Relaxed structures from a DFT study of Hf at the Σ11 (113)[1-10] symmetric tilt grain boundary in fcc Cu

They can include metastable forms and reference structures, such as a clean host or a free molecule. Learned potentials proposed many of the starting structures, and made any amorphous part.

A periodic cell (Cu175Hf), relaxed in r2SCAN with the first 24 atoms held:
176
Lattice="5.0567 -8.3857 0 5.0567 8.3857 0 0 0 24.0057" pbc="T T T"
Cu 5.689 -6.271 0
Cu 1.896 -2.078 0
Cu 4.424 -2.078 0
Cu 6.953 -2.078 0
Cu 3.16 2.115 0
Cu 5.689 2.115 0
Cu 8.217 2.115 0
Cu 4.424 6.308 0
Cu 3.16 -3.997 1.195
Cu 5.689 -3.997 1.195
Cu 1.896 0.196 1.195
Cu 4.425 0.196 1.195
Cu 6.953 0.196 1.195
Cu 9.481 0.196 1.195
Cu 3.16 4.389 1.195
Cu 5.689 4.389 1.195
Cu 3.16 -3.997 22.811
Cu 5.689 -3.997 22.811
Cu 1.896 0.196 22.811
Cu 4.425 0.196 22.811
Cu 6.953 0.196 22.811
Cu 9.481 0.196 22.811
Cu 3.16 4.389 22.811
Cu 5.689 4.389 22.811
Cu 4.426 -5.912 2.198
Cu 3.163 -1.72 2.195
Cu 5.691 -1.721 2.198
Cu 8.218 -1.721 2.195
Cu 1.899 2.474 2.197
Cu 4.426 2.473 2.197
Cu 6.956 2.473 2.197
Cu 5.69 6.664 2.196
Cu 4.43 -3.619 3.321
Cu 6.955 -3.619 3.322
Cu 0.636 0.574 3.317
Cu 3.164 0.573 3.319
Cu 5.693 0.572 3.308
Cu 8.221 0.572 3.32
Cu 4.426 4.766 3.318
Cu 6.959 4.765 3.318
Cu 5.695 -5.527 4.364
Cu 1.904 -1.338 4.356
Cu 4.434 -1.337 4.361
Cu 6.958 -1.337 4.362
Cu 3.164 2.857 4.362
Cu 5.695 2.858 4.357
Cu 8.226 2.857 4.362
Cu 4.43 7.048 4.357
Cu 4.442 0.958 5.442
Cu 6.954 0.958 5.444
Cu 3.172 -3.233 5.459
Cu 5.697 -3.236 5.468
Cu 1.906 0.957 5.453
Cu 9.489 0.957 5.453
Cu 3.166 5.152 5.46
Cu 5.698 5.15 5.452
Cu 4.435 -5.136 6.521
Cu 6.965 -5.135 6.522
Cu 0.644 -0.951 6.501
Cu 3.179 -0.949 6.507
Cu 5.701 -0.949 6.517
Cu 8.224 -0.948 6.51
Cu 4.438 3.247 6.507
Cu 6.963 3.246 6.506
Cu 5.702 -7.034 7.586
Cu 1.913 -2.848 7.599
Cu 4.441 -2.843 7.625
Cu 6.965 -2.842 7.626
Cu 3.194 1.341 7.575
Cu 5.702 1.338 7.604
Cu 8.211 1.343 7.579
Cu 4.436 5.538 7.602
Cu 1.913 -0.567 8.63
Cu 9.498 -0.565 8.632
Cu 5.705 3.611 8.643
Cu 5.704 -4.755 8.681
Cu 3.165 -4.748 8.653
Cu 4.44 -0.559 8.669
Cu 6.97 -0.559 8.671
Cu 3.188 3.636 8.652
Cu 4.409 -6.67 9.711
Cu 1.946 1.713 9.707
Cu 5.707 5.865 9.743
Cu 5.706 -2.451 9.796
Cu 3.162 -2.437 9.782
Cu 8.253 -2.436 9.781
Cu 4.452 1.728 9.776
Cu 6.959 1.729 9.778
Cu 0.652 -0.319 10.749
Cu 4.411 -4.348 10.792
Cu 7.005 -4.349 10.79
Cu 3.156 -0.164 10.809
Cu 5.704 -0.186 10.807
Cu 8.255 -0.164 10.81
Cu 4.457 4.005 10.796
Cu 6.957 4.008 10.797
Hf 5.712 -6.411 12.003
Cu 1.924 -2.136 12.004
Cu 4.443 -2.087 12.004
Cu 6.984 -2.089 12.003
Cu 3.272 2.126 12.003
Cu 5.714 2.072 12.004
Cu 8.156 2.127 12.005
Cu 4.447 6.249 12.003
Cu 7.011 -4.35 13.215
Cu 4.416 -4.348 13.216
Cu 3.167 -0.165 13.197
Cu 5.718 -0.186 13.2
Cu 8.267 -0.163 13.197
Cu 4.465 4.007 13.209
Cu 6.965 4.008 13.211
Cu 0.66 -0.319 13.256
Cu 5.712 -2.451 14.211
Cu 3.166 -2.437 14.226
Cu 8.256 -2.437 14.224
Cu 4.459 1.729 14.229
Cu 6.966 1.729 14.231
Cu 4.417 -6.672 14.298
Cu 1.954 1.713 14.297
Cu 5.711 5.865 14.264
Cu 5.711 -4.755 15.326
Cu 4.446 -0.559 15.337
Cu 6.976 -0.558 15.337
Cu 3.171 -4.749 15.354
Cu 1.918 -0.566 15.377
Cu 9.504 -0.566 15.375
Cu 3.193 3.637 15.354
Cu 5.71 3.612 15.363
Cu 5.708 -7.034 16.42
Cu 1.917 -2.848 16.405
Cu 4.446 -2.843 16.381
Cu 6.969 -2.842 16.381
Cu 3.199 1.342 16.429
Cu 5.708 1.338 16.402
Cu 8.217 1.342 16.43
Cu 4.44 5.539 16.405
Cu 4.439 -5.136 17.485
Cu 6.969 -5.136 17.485
Cu 0.648 -0.951 17.505
Cu 3.183 -0.949 17.498
Cu 5.705 -0.95 17.49
Cu 8.227 -0.948 17.498
Cu 4.442 3.247 17.5
Cu 6.968 3.245 17.5
Cu 3.176 -3.233 18.547
Cu 5.701 -3.236 18.538
Cu 3.169 5.153 18.546
Cu 1.909 0.957 18.552
Cu 4.446 0.958 18.563
Cu 6.957 0.958 18.563
Cu 9.493 0.958 18.553
Cu 5.702 5.151 18.553
Cu 5.697 -5.527 19.642
Cu 1.907 -1.337 19.649
Cu 4.435 -1.337 19.644
Cu 6.961 -1.337 19.645
Cu 3.167 2.857 19.644
Cu 5.698 2.859 19.649
Cu 8.228 2.856 19.645
Cu 4.432 7.048 19.65
Cu 4.431 -3.619 20.685
Cu 6.957 -3.619 20.684
Cu 0.637 0.574 20.689
Cu 3.166 0.571 20.687
Cu 5.694 0.572 20.698
Cu 8.222 0.571 20.687
Cu 4.428 4.765 20.688
Cu 6.961 4.765 20.688
Cu 4.427 -5.912 21.808
Cu 3.164 -1.72 21.811
Cu 5.691 -1.719 21.808
Cu 8.218 -1.721 21.81
Cu 1.899 2.474 21.808
Cu 4.426 2.473 21.809
Cu 6.956 2.473 21.809
Cu 5.691 6.665 21.81

A periodic cell (Cu175Hf), relaxed in r2SCAN with the first 24 atoms held:
176
Lattice="5.0567 -8.3857 0 5.0567 8.3857 0 0 0 24.0057" pbc="T T T"
Cu 5.689 -6.271 0
Cu 1.896 -2.078 0
Cu 4.424 -2.078 0
Cu 6.953 -2.078 0
Cu 3.16 2.115 0
Cu 5.689 2.115 0
Cu 8.217 2.115 0
Cu 4.424 6.308 0
Cu 3.16 -3.997 1.195
Cu 5.689 -3.997 1.195
Cu 1.896 0.196 1.195
Cu 4.425 0.196 1.195
Cu 6.953 0.196 1.195
Cu 9.481 0.196 1.195
Cu 3.16 4.389 1.195
Cu 5.689 4.389 1.195
Cu 3.16 -3.997 22.811
Cu 5.689 -3.997 22.811
Cu 1.896 0.196 22.811
Cu 4.425 0.196 22.811
Cu 6.953 0.196 22.811
Cu 9.481 0.196 22.811
Cu 3.16 4.389 22.811
Cu 5.689 4.389 22.811
Cu 4.428 -5.912 2.197
Cu 3.164 -1.718 2.196
Cu 5.692 -1.717 2.199
Cu 8.218 -1.717 2.199
Cu 1.899 2.476 2.196
Cu 4.425 2.474 2.197
Cu 6.955 2.473 2.187
Cu 5.69 6.668 2.197
Cu 4.431 -3.613 3.318
Cu 6.958 -3.612 3.32
Cu 0.636 0.578 3.317
Cu 3.165 0.577 3.317
Cu 5.695 0.577 3.319
Cu 8.22 0.577 3.319
Cu 4.427 4.772 3.318
Cu 6.957 4.773 3.318
Cu 5.701 2.863 4.345
Cu 8.222 2.863 4.345
Cu 5.697 -5.521 4.36
Cu 1.903 -1.329 4.359
Cu 4.434 -1.327 4.362
Cu 6.96 -1.331 4.369
Cu 3.167 2.864 4.36
Cu 4.43 7.059 4.362
Cu 3.172 -3.224 5.452
Cu 5.699 -3.221 5.463
Cu 1.906 0.969 5.451
Cu 4.438 0.968 5.454
Cu 6.964 0.965 5.459
Cu 9.489 0.968 5.456
Cu 3.169 5.165 5.464
Cu 5.696 5.163 5.452
Cu 4.427 -5.132 6.491
Cu 6.966 -5.118 6.506
Cu 0.644 -0.933 6.508
Cu 3.175 -0.933 6.506
Cu 5.705 -0.934 6.524
Cu 8.228 -0.934 6.525
Cu 6.967 3.249 6.491
Cu 4.449 3.252 6.488
Cu 5.712 -7.019 7.595
Cu 1.912 -2.842 7.588
Cu 4.433 -2.827 7.603
Cu 6.968 -2.831 7.635
Cu 3.17 1.364 7.593
Cu 5.702 1.362 7.615
Cu 8.236 1.363 7.617
Cu 4.446 5.557 7.604
Cu 3.162 -4.746 8.634
Cu 5.681 -4.746 8.635
Cu 1.913 -0.578 8.642
Cu 9.518 -0.519 8.65
Cu 3.2 3.636 8.632
Cu 5.72 3.638 8.63
Cu 4.423 -0.521 8.65
Cu 6.97 -0.53 8.672
Cu 4.462 -6.645 9.798
Cu 3.161 -2.456 9.769
Cu 5.665 -2.395 9.767
Cu 8.277 -2.394 9.766
Cu 1.917 1.671 9.762
Cu 4.426 1.738 9.795
Cu 6.971 1.744 9.789
Cu 5.723 5.928 9.769
Cu 4.343 -4.385 10.779
Cu 0.655 -0.221 10.808
Cu 3.177 -0.222 10.809
Cu 5.697 -0.156 10.811
Cu 8.248 -0.156 10.81
Cu 4.546 3.996 10.773
Cu 6.972 4 10.794
Hf 6.974 -4.351 10.944
Cu 1.923 -2.144 12.002
Cu 4.468 -2.136 11.997
Cu 3.218 1.974 12.049
Cu 5.727 2.082 12.013
Cu 8.234 2.084 12.013
Cu 4.431 6.249 11.995
Cu 5.685 -6.413 12.051
Cu 6.976 -1.965 12.062
Cu 4.501 -4.413 13.183
Cu 0.662 -0.256 13.218
Cu 3.185 -0.255 13.217
Cu 5.69 -0.16 13.219
Cu 8.272 -0.162 13.217
Cu 4.403 3.974 13.178
Cu 6.981 3.986 13.19
Cu 6.981 -4.419 13.434
Cu 4.458 -6.671 14.242
Cu 3.186 -2.509 14.213
Cu 5.703 -2.464 14.223
Cu 8.252 -2.464 14.222
Cu 4.441 1.716 14.241
Cu 6.979 1.723 14.22
Cu 5.712 5.877 14.212
Cu 1.922 1.668 14.255
Cu 3.18 -4.773 15.334
Cu 4.44 -0.581 15.347
Cu 6.976 -0.573 15.335
Cu 9.511 -0.581 15.347
Cu 5.715 3.613 15.331
Cu 5.678 -4.787 15.414
Cu 1.918 -0.602 15.354
Cu 3.217 3.598 15.415
Cu 5.708 -7.069 16.412
Cu 1.915 -2.868 16.391
Cu 4.435 -2.857 16.39
Cu 6.972 -2.865 16.387
Cu 3.18 1.317 16.413
Cu 5.709 1.334 16.391
Cu 8.236 1.333 16.39
Cu 4.452 5.529 16.389
Cu 4.424 -5.156 17.509
Cu 6.969 -5.164 17.507
Cu 0.649 -0.967 17.498
Cu 3.175 -0.966 17.498
Cu 5.705 -0.961 17.483
Cu 8.232 -0.961 17.482
Cu 4.457 3.23 17.51
Cu 6.968 3.235 17.489
Cu 3.171 -3.245 18.547
Cu 5.699 -3.246 18.542
Cu 4.441 0.945 18.549
Cu 6.965 0.947 18.54
Cu 9.489 0.944 18.549
Cu 3.174 5.14 18.542
Cu 5.702 5.141 18.547
Cu 1.908 0.94 18.559
Cu 5.696 -5.54 19.646
Cu 4.436 -1.346 19.643
Cu 6.962 -1.343 19.637
Cu 3.171 2.847 19.647
Cu 8.221 2.846 19.649
Cu 4.431 7.04 19.643
Cu 1.905 -1.348 19.65
Cu 5.703 2.846 19.651
Cu 4.429 -3.627 20.686
Cu 6.959 -3.624 20.682
Cu 0.635 0.565 20.689
Cu 3.168 0.565 20.689
Cu 5.696 0.568 20.687
Cu 8.221 0.567 20.686
Cu 4.431 4.76 20.686
Cu 6.958 4.759 20.686
Cu 4.426 -5.915 21.809
Cu 3.163 -1.723 21.809
Cu 5.692 -1.723 21.806
Cu 8.219 -1.723 21.806
Cu 1.898 2.47 21.807
Cu 4.427 2.471 21.809
Cu 6.955 2.47 21.814
Cu 5.69 6.663 21.809

A periodic cell (Cu175Hf), relaxed in r2SCAN with the first 24 atoms held:
176
Lattice="5.0567 -8.3857 0 5.0567 8.3857 0 0 0 24.0057" pbc="T T T"
Cu 5.689 -6.271 0
Cu 1.896 -2.078 0
Cu 4.424 -2.078 0
Cu 6.953 -2.078 0
Cu 3.16 2.115 0
Cu 5.689 2.115 0
Cu 8.217 2.115 0
Cu 4.424 6.308 0
Cu 3.16 -3.997 1.195
Cu 5.689 -3.997 1.195
Cu 1.896 0.196 1.195
Cu 4.425 0.196 1.195
Cu 6.953 0.196 1.195
Cu 9.481 0.196 1.195
Cu 3.16 4.389 1.195
Cu 5.689 4.389 1.195
Cu 3.16 -3.997 22.811
Cu 5.689 -3.997 22.811
Cu 1.896 0.196 22.811
Cu 4.425 0.196 22.811
Cu 6.953 0.196 22.811
Cu 9.481 0.196 22.811
Cu 3.16 4.389 22.811
Cu 5.689 4.389 22.811
Cu 4.429 -5.91 2.196
Cu 3.163 -1.719 2.194
Cu 5.693 -1.72 2.198
Cu 8.219 -1.72 2.198
Cu 1.899 2.476 2.198
Cu 4.426 2.475 2.196
Cu 6.956 2.478 2.196
Cu 5.691 6.667 2.194
Cu 4.432 -3.613 3.32
Cu 6.958 -3.617 3.327
Cu 0.637 0.577 3.316
Cu 3.166 0.577 3.316
Cu 5.701 0.577 3.306
Cu 8.217 0.577 3.307
Cu 4.427 4.773 3.32
Cu 6.957 4.77 3.316
Cu 5.696 -5.519 4.366
Cu 1.905 -1.331 4.352
Cu 4.436 -1.33 4.358
Cu 6.962 -1.332 4.365
Cu 3.17 2.867 4.367
Cu 5.697 2.865 4.356
Cu 8.225 2.864 4.356
Cu 4.431 7.055 4.36
Cu 1.908 0.974 5.441
Cu 4.454 0.96 5.427
Cu 9.476 0.962 5.43
Cu 3.171 -3.224 5.45
Cu 5.702 -3.223 5.47
Cu 6.964 0.962 5.45
Cu 3.17 5.162 5.471
Cu 5.7 5.161 5.452
Cu 4.426 -5.124 6.506
Cu 6.966 -5.131 6.534
Cu 0.655 -0.935 6.499
Cu 3.168 -0.936 6.498
Cu 5.701 -0.931 6.522
Cu 8.235 -0.931 6.523
Cu 6.967 3.244 6.5
Cu 4.45 3.26 6.507
Cu 5.667 -7.039 7.557
Cu 1.912 -2.878 7.596
Cu 4.417 -2.806 7.603
Cu 6.968 -2.811 7.622
Cu 3.213 1.343 7.554
Cu 5.716 1.354 7.605
Cu 8.221 1.355 7.606
Cu 4.464 5.581 7.603
Cu 5.667 -4.685 8.64
Cu 1.916 -0.639 8.648
Cu 3.216 3.702 8.639
Cu 3.167 -4.759 8.665
Cu 4.431 -0.551 8.675
Cu 9.51 -0.551 8.677
Cu 6.97 -0.549 8.676
Cu 5.715 3.624 8.665
Cu 4.366 -6.677 9.805
Cu 3.18 -2.512 9.801
Cu 5.694 -2.443 9.798
Cu 8.249 -2.444 9.8
Hf 1.919 1.737 9.826
Cu 4.525 1.705 9.803
Cu 6.974 1.716 9.802
Cu 5.707 5.874 9.801
Cu 4.461 -4.422 10.819
Cu 5.728 -0.211 10.834
Cu 8.22 -0.207 10.834
Cu 4.423 3.962 10.817
Cu 6.972 3.969 10.824
Cu 6.967 -4.27 10.866
Cu 0.601 -0.287 10.853
Cu 3.233 -0.289 10.852
Cu 1.925 -2.154 12.02
Cu 4.473 -2.171 12.036
Cu 5.731 2.056 12.033
Cu 8.236 2.057 12.036
Cu 4.433 6.212 12.035
Cu 5.685 -6.312 12.107
Cu 6.982 -2.07 12.051
Cu 3.226 2.065 12.105
Cu 4.442 -4.407 13.229
Cu 6.987 -4.394 13.23
Cu 0.667 -0.214 13.23
Cu 3.188 -0.216 13.231
Cu 5.71 -0.205 13.23
Cu 8.257 -0.205 13.23
Cu 4.47 3.977 13.228
Cu 6.983 3.98 13.217
Cu 3.186 -2.485 14.23
Cu 5.717 -2.486 14.236
Cu 8.247 -2.486 14.236
Cu 6.982 1.707 14.236
Cu 5.718 5.901 14.23
Cu 4.439 -6.682 14.269
Cu 1.925 1.705 14.252
Cu 4.468 1.704 14.268
Cu 3.183 -4.773 15.356
Cu 5.712 -4.773 15.354
Cu 1.922 -0.585 15.363
Cu 4.449 -0.584 15.357
Cu 6.978 -0.582 15.356
Cu 9.509 -0.585 15.357
Cu 3.19 3.613 15.355
Cu 5.718 3.614 15.357
Cu 5.71 -7.058 16.404
Cu 1.918 -2.863 16.399
Cu 4.446 -2.863 16.398
Cu 6.974 -2.862 16.398
Cu 3.184 1.329 16.403
Cu 5.718 1.33 16.413
Cu 8.233 1.329 16.413
Cu 4.447 5.523 16.399
Cu 4.443 -5.154 17.496
Cu 6.972 -5.153 17.493
Cu 0.649 -0.963 17.501
Cu 3.179 -0.963 17.5
Cu 5.706 -0.962 17.495
Cu 8.236 -0.962 17.496
Cu 4.443 3.232 17.497
Cu 6.972 3.233 17.499
Cu 5.703 -3.246 18.547
Cu 3.175 5.14 18.548
Cu 3.175 -3.245 18.55
Cu 1.911 0.948 18.55
Cu 4.439 0.946 18.551
Cu 6.968 0.945 18.561
Cu 9.496 0.946 18.55
Cu 5.703 5.141 18.55
Cu 5.699 -5.537 19.645
Cu 1.907 -1.344 19.648
Cu 4.436 -1.346 19.648
Cu 6.963 -1.344 19.645
Cu 3.171 2.849 19.646
Cu 5.699 2.848 19.646
Cu 8.228 2.848 19.646
Cu 4.434 7.039 19.648
Cu 4.431 -3.626 20.687
Cu 6.959 -3.626 20.687
Cu 0.638 0.567 20.686
Cu 3.167 0.567 20.687
Cu 5.693 0.567 20.691
Cu 8.225 0.566 20.69
Cu 4.431 4.76 20.687
Cu 6.959 4.761 20.687
Cu 4.427 -5.914 21.809
Cu 3.163 -1.722 21.81
Cu 5.693 -1.723 21.811
Cu 8.219 -1.723 21.81
Cu 1.899 2.469 21.809
Cu 4.428 2.472 21.809
Cu 6.956 2.47 21.81
Cu 5.691 6.663 21.81

A periodic cell (Cu175Hf), relaxed in r2SCAN with the first 24 atoms held:
176
Lattice="5.0567 -8.3857 0 5.0567 8.3857 0 0 0 24.0057" pbc="T T T"
Cu 5.689 -6.271 0
Cu 1.896 -2.078 0
Cu 4.424 -2.078 0
Cu 6.953 -2.078 0
Cu 3.16 2.115 0
Cu 5.689 2.115 0
Cu 8.217 2.115 0
Cu 4.424 6.308 0
Cu 3.16 -3.997 1.195
Cu 5.689 -3.997 1.195
Cu 1.896 0.196 1.195
Cu 4.425 0.196 1.195
Cu 6.953 0.196 1.195
Cu 9.481 0.196 1.195
Cu 3.16 4.389 1.195
Cu 5.689 4.389 1.195
Cu 3.16 -3.997 22.811
Cu 5.689 -3.997 22.811
Cu 1.896 0.196 22.811
Cu 4.425 0.196 22.811
Cu 6.953 0.196 22.811
Cu 9.481 0.196 22.811
Cu 3.16 4.389 22.811
Cu 5.689 4.389 22.811
Cu 4.422 -5.913 2.184
Cu 3.162 -1.719 2.195
Cu 5.694 -1.716 2.198
Cu 8.219 -1.719 2.205
Cu 1.9 2.474 2.194
Cu 4.427 2.475 2.194
Cu 6.962 2.473 2.184
Cu 5.688 6.67 2.199
Cu 4.429 -3.613 3.314
Cu 6.957 -3.61 3.325
Cu 0.634 0.577 3.319
Cu 3.166 0.575 3.312
Cu 5.698 0.576 3.317
Cu 8.223 0.575 3.322
Cu 4.429 4.776 3.325
Cu 6.957 4.774 3.314
Cu 5.679 -5.526 4.332
Cu 3.169 2.87 4.345
Cu 5.715 2.858 4.328
Cu 1.904 -1.328 4.358
Cu 4.434 -1.328 4.356
Cu 6.964 -1.326 4.376
Cu 8.226 2.859 4.353
Cu 4.431 7.059 4.377
Cu 3.171 -3.238 5.443
Cu 1.914 0.969 5.442
Cu 4.431 0.967 5.441
Cu 5.688 -3.217 5.453
Cu 6.962 0.975 5.468
Cu 9.496 0.975 5.47
Cu 3.171 5.157 5.484
Cu 5.71 5.166 5.454
Cu 4.425 -5.131 6.511
Cu 6.924 -5.144 6.461
Cu 3.174 -0.978 6.502
Cu 0.666 -0.903 6.513
Cu 5.682 -0.905 6.513
Cu 8.231 -0.912 6.529
Cu 4.479 3.237 6.459
Cu 6.977 3.254 6.51
Cu 5.718 -7.025 7.64
Cu 1.923 -2.844 7.613
Cu 4.427 -2.841 7.612
Cu 6.928 -2.774 7.594
Cu 3.178 1.258 7.589
Cu 5.691 1.36 7.638
Cu 8.232 1.36 7.632
Cu 4.48 5.612 7.594
Cu 3.179 -4.763 8.675
Cu 5.629 -4.757 8.683
Cu 1.908 -0.594 8.686
Cu 4.449 -0.594 8.687
Cu 6.971 -0.544 8.688
Cu 9.499 -0.544 8.688
Hf 3.179 3.622 8.713
Cu 5.785 3.623 8.681
Cu 4.436 -6.672 9.826
Cu 3.182 -2.491 9.803
Cu 5.718 -2.495 9.802
Cu 6.985 1.711 9.826
Cu 5.701 5.891 9.801
Cu 8.236 -2.402 9.872
Cu 1.874 1.643 9.861
Cu 4.489 1.644 9.86
Cu 4.417 -4.407 10.837
Cu 0.625 -0.254 10.842
Cu 5.737 -0.253 10.842
Cu 3.181 -0.238 10.828
Cu 7.005 3.977 10.834
Cu 6.889 -4.382 10.915
Cu 8.238 -0.16 10.861
Cu 4.533 4 10.912
Cu 5.707 -6.336 12.045
Cu 1.921 -2.137 12.019
Cu 4.452 -2.137 12.021
Cu 5.727 2.047 12.046
Cu 3.189 2.081 12.016
Cu 6.988 -2.128 12.058
Cu 8.245 2.079 12.053
Cu 4.443 6.255 12.057
Cu 4.464 -4.397 13.227
Cu 0.663 -0.212 13.224
Cu 3.187 -0.206 13.215
Cu 5.711 -0.212 13.225
Cu 8.244 -0.205 13.239
Cu 6.97 3.989 13.225
Cu 6.993 -4.406 13.277
Cu 4.442 3.979 13.275
Cu 4.453 -6.675 14.237
Cu 3.185 -2.481 14.227
Cu 5.713 -2.482 14.235
Cu 1.924 1.702 14.237
Cu 4.447 1.702 14.237
Cu 6.975 1.711 14.238
Cu 5.715 5.904 14.234
Cu 8.242 -2.477 14.257
Cu 3.182 -4.769 15.351
Cu 5.707 -4.777 15.368
Cu 1.92 -0.581 15.353
Cu 4.445 -0.582 15.353
Cu 6.97 -0.576 15.359
Cu 9.508 -0.577 15.359
Cu 3.184 3.607 15.381
Cu 5.717 3.61 15.369
Cu 5.708 -7.056 16.404
Cu 1.915 -2.86 16.396
Cu 4.443 -2.861 16.396
Cu 6.968 -2.862 16.405
Cu 3.179 1.328 16.402
Cu 5.706 1.33 16.404
Cu 8.236 1.335 16.397
Cu 4.448 5.524 16.405
Cu 4.437 -5.154 17.499
Cu 6.968 -5.155 17.503
Cu 0.649 -0.961 17.498
Cu 3.176 -0.96 17.495
Cu 5.703 -0.961 17.497
Cu 8.233 -0.959 17.494
Cu 4.442 3.231 17.505
Cu 6.972 3.232 17.5
Cu 3.173 -3.242 18.545
Cu 6.966 0.948 18.55
Cu 9.492 0.947 18.549
Cu 5.699 -3.246 18.551
Cu 1.909 0.947 18.552
Cu 4.436 0.948 18.552
Cu 3.172 5.142 18.55
Cu 5.703 5.141 18.552
Cu 5.697 -5.538 19.646
Cu 1.906 -1.344 19.647
Cu 4.433 -1.344 19.646
Cu 6.961 -1.344 19.645
Cu 3.17 2.848 19.649
Cu 5.699 2.849 19.648
Cu 8.226 2.848 19.65
Cu 4.433 7.041 19.646
Cu 4.428 -3.624 20.688
Cu 6.958 -3.626 20.687
Cu 0.636 0.567 20.688
Cu 3.165 0.568 20.689
Cu 5.694 0.568 20.687
Cu 8.222 0.567 20.688
Cu 4.43 4.76 20.688
Cu 6.96 4.761 20.688
Cu 4.429 -5.915 21.809
Cu 3.163 -1.722 21.81
Cu 5.692 -1.722 21.808
Cu 8.219 -1.723 21.809
Cu 1.898 2.471 21.81
Cu 4.427 2.471 21.811
Cu 6.953 2.471 21.809
Cu 5.691 6.663 21.809
